{"formula": "gaseous RhBr4⁺", "case": "singlet, cation of: rhodium tetrabromide", "xc": "ωB97X-D3(BJ)", "zero-point energy EZP [eV]": 0.100, "lowest harmonic frequency [cm-1]": 54, "highest ν_harm [cm-1]": 346}
{"formula": "gaseous SnCl3(NC4H8)⁺", "case": "doublet, cation of: trichloro(pyrrolidino)tin", "xc": "ωB97X-D3(BJ)", "remark": "the ion is at best metastable", "zero-point energy EZP [eV]": 3.329}
{"formula": "gaseous GeH2(NHMe2)⁺", "case": "doublet, cation of: (dimethylamine)dihydridogermanium", "xc": "ωB97X-D3(BJ)", "zero-point energy EZP [eV]": 3.037}
{"formula": "gaseous GeH3(iPr)", "case": "name: isopropylgermane", "xc": "ωB97X-D3(BJ)", "zero-point energy EZP [eV]": 3.199}
{"formula": "gaseous MoF3Cl3⁻", "case": "doublet, anion of: trichlorotrifluoromolybdenum", "xc": "ωB97X-D3(BJ)", "zero-point energy EZP [eV]": 0.287, "lowest harmonic frequency [cm-1]": 88, "highest ν_harm [cm-1]": 687}
{"formula": "gaseous NbO(OMe)2⁺", "case": "singlet, cation of: dimethoxooxoniobium", "xc": "ωB97X-D3(BJ)", "zero-point energy EZP [eV]": 2.394}
{"formula": "gaseous Ru(OH)3⁺", "case": "triplet, cation of: trihydroxoruthenium", "xc": "ωB97X-D3(BJ)", "zero-point energy EZP [eV]": 1.102, "lowest harmonic frequency [cm-1]": 165, "highest ν_harm [cm-1]": 3751}
{"formula": "gaseous Ir(OH)3", "case": "name: trihydroxoiridium", "xc": "ωB97X-D3(BJ)", "zero-point energy EZP [eV]": 1.189, "lowest harmonic frequency [cm-1]": 200, "highest ν_harm [cm-1]": 3766}
{"formula": "gaseous MnI3⁻", "case": "sextet, anion of: manganese triiodide", "xc": "ωB97X-D3(BJ)", "zero-point energy EZP [eV]": 0.051}
{"formula": "gaseous Ir(cod)⁺", "case": "singlet, cation of: (1,5-cyclooctadiene)iridium", "xc": "ωB97X-D3(BJ)", "zero-point energy EZP [eV]": 5.039}
{"formula": "gaseous MoF3Cl3⁺", "case": "doublet, cation of: trichlorotrifluoromolybdenum", "xc": "ωB97X-D3(BJ)", "zero-point energy EZP [eV]": 0.318, "lowest harmonic frequency [cm-1]": 55, "highest ν_harm [cm-1]": 785}
{"formula": "gaseous InH(OMe)⁻", "case": "singlet, anion of: hydrido(methoxo)indium", "xc": "ωB97X-D3(BJ)", "zero-point energy EZP [eV]": 1.202, "lowest harmonic frequency [cm-1]": 85, "highest ν_harm [cm-1]": 2963}
{"formula": "gaseous WF2Cl⁺", "case": "triplet, cation of: chlorodifluorotungsten", "xc": "ωB97X-D3(BJ)", "remark": "a ground state's spin is unsure", "zero-point energy EZP [eV]": 0.153}
{"formula": "gaseous TaCl5(CO)⁺", "case": "doublet, cation of: carbonylpentachlorotantalum", "xc": "ωB97X-D3(BJ)", "zero-point energy EZP [eV]": 0.394, "lowest harmonic frequency [cm-1]": 65, "highest ν_harm [cm-1]": 2343}
{"formula": "gaseous Ti(NH2)2⁺", "case": "doublet, cation of: diamidotitanium", "xc": "ωB97X-D3(BJ)", "zero-point energy EZP [eV]": 1.352, "lowest harmonic frequency [cm-1]": 168, "highest ν_harm [cm-1]": 3602}
{"formula": "gaseous YCp⁺", "case": "doublet, cation of: (cyclopentadienyl)yttrium", "xc": "ωB97X-D3(BJ)", "zero-point energy EZP [eV]": 2.306}
{"formula": "gaseous CaO⁺", "case": "doublet, cation of: calcium monoxide", "xc": "ωB97X-D3(BJ)", "zero-point energy EZP [eV]": 0.040, "vibrational constant ωe [cm-1]": 643}
{"formula": "gaseous WHCl5", "case": "name: pentachlorohydridotungsten", "xc": "ωB97X-D3(BJ)", "zero-point energy EZP [eV]": 0.431, "lowest harmonic frequency [cm-1]": 24, "highest ν_harm [cm-1]": 2201}
{"formula": "gaseous Ti(SH)⁺", "case": "triplet, cation of: (sulfanyl)titanium", "xc": "ωB97X-D3(BJ)", "zero-point energy EZP [eV]": 0.226}
{"formula": "gaseous PtI⁺", "case": "triplet, cation of: platinum monoiodide", "xc": "ωB97X-D3(BJ)", "remark": "the ion may have a lower form", "zero-point energy EZP [eV]": 0.014, "vibrational constant ωe [cm-1]": 232}
{"formula": "gaseous Ga(C5Me5)Me", "case": "name: methyl(pentamethylcyclopentadienyl)gallium", "xc": "ωB97X-D3(BJ)", "zero-point energy EZP [eV]": 7.009}
{"formula": "gaseous PCl2Br⁺", "case": "doublet, cation of: bromodichlorophosphine", "xc": "ωB97X-D3(BJ)", "zero-point energy EZP [eV]": 0.144}
{"formula": "gaseous CoH⁻", "case": "quartet, anion of: cobalt monohydride", "xc": "ωB97X-D3(BJ)", "remark": "a ground state's spin is unsure", "zero-point energy EZP [eV]": 0.090, "vibrational constant ωe [cm-1]": 1452}
{"formula": "gaseous BH3(NCMe)⁻", "case": "doublet, anion of: (acetonitrile)trihydridoboron", "xc": "ωB97X-D3(BJ)", "zero-point energy EZP [eV]": 2.014}
{"formula": "gaseous AlMe(SMe)⁻", "case": "singlet, anion of: (methanethiolato)(methyl)aluminium", "xc": "ωB97X-D3(BJ)", "zero-point energy EZP [eV]": 1.995}
{"formula": "gaseous SiH2I2⁺", "case": "doublet, rearranged, cation of: diiodosilane", "xc": "ωB97X-D3(BJ)", "zero-point energy EZP [eV]": 0.512, "lowest harmonic frequency [cm-1]": 119, "highest ν_harm [cm-1]": 2367}
{"formula": "gaseous PhOMe⁺", "case": "doublet, cation of: anisole", "xc": "ωB97X-D3(BJ)", "zero-point energy EZP [eV]": 3.647}
{"formula": "gaseous SiH3(iPr)⁺", "case": "doublet, cation of: isopropylsilane", "xc": "ωB97X-D3(BJ)", "zero-point energy EZP [eV]": 3.156}
{"formula": "gaseous WCl4(OH)⁺", "case": "singlet, cation of: tetrachloro(hydroxo)tungsten", "xc": "ωB97X-D3(BJ)", "zero-point energy EZP [eV]": 0.519, "lowest harmonic frequency [cm-1]": 31, "highest ν_harm [cm-1]": 3834}
{"formula": "gaseous InF3(NHMe2)⁺", "case": "doublet, in loosely held pieces, cation of: (dimethylamine)trifluoroindium", "xc": "ωB97X-D3(BJ)", "zero-point energy EZP [eV]": 2.632}
{"formula": "gaseous ZrF(NMe2)⁺", "case": "doublet, cation of: (dimethylamido)fluorozirconium", "xc": "ωB97X-D3(BJ)", "zero-point energy EZP [eV]": 2.278}
{"formula": "gaseous Sn(O2CH)2⁻", "case": "doublet, rearranged, anion of: bis(formato)tin", "xc": "ωB97X-D3(BJ)", "zero-point energy EZP [eV]": 1.239}